1. cubic K2SiF6 in Fm-3m, (111) surface, ending in K over 3 F, from the bulk band edges: r²SCAN electron affinity χ -0.26 eV
2. GaRhO$_{3}$ (0001) surface in R-3, Ga termination above 3 O, from the bulk band edges: HSE ionization energy 6.80 eV
3. Ca$_{2}$SiSe$_{4}$ in Pnma, Se self-interstitial: HSE (2+/+) level relative to the valence band maximum 0.52 eV, (2+/+) level's depth below the conduction band minimum 2.93 eV, (+/0) level relative to the valence band maximum 0.58 eV, (+/0) level's depth below the conduction band minimum 2.87 eV, (0/2−) level relative to the valence band maximum 2.35 eV, (0/2−) level's depth below the conduction band minimum 1.10 eV
4. NdCuS$_{2}$ in P2$_{1}$/c, interstitial H: r2SCAN with HSE06 band edges ZPL for capture of a valence-band hole (initial charge state -1) 1.05 eV, lattice relaxation energy for hole capture by the -1 charge state 0.27 eV, average phonon energy ⟨ħω⟩ for hole trapping at a defect of charge -1 39 meV, HR factor S, lower limit (h⁺ capture, charge state -1) 6.9, classical energy barrier for hole capture by multiphonon emission at charge -1 0.56 eV, peak emission energy E$_{em}$ for hole capture at charge -1 (if radiative) 0.78 eV
5. wurtzite GaAs in P63mc, Zn on Ga's site, in the growth that favours it most: r2SCAN with HSE06 band edges formation energy ΔE$_{f}$ with the Fermi level at the center of the bandgap -0.25 eV
6. Mn$_{2}$Br$_{3}$F in C2/m: r2SCAN+U+rVV10 shortest Mn–F bond length 2.11 angstrom, shortest Mn–Br bond length 2.62 angstrom
7. NiCrO$_{4}$ (011) surface in Cmcm, 4 O termination above Cr: r2SCAN+U E$_{SS}$ − E$_{V}$ (filled surface states) 0.46 eV, mean tensile surface stress (τ$_{11}$ + τ$_{22}$)/2 0.3 N/m
8. YNi$_{6}$Si$_{6}$ (101) surface in P-4b2, 2 Y termination above Ni$_{3}$Si$_{3}$ and, on the other side, NiSi$_{2}$ termination above Ni$_{2}$Si: r²SCAN average surface formation energy 1.92 J/m^2, mean direction-averaged surface stress (tensile positive) 0.9 N/m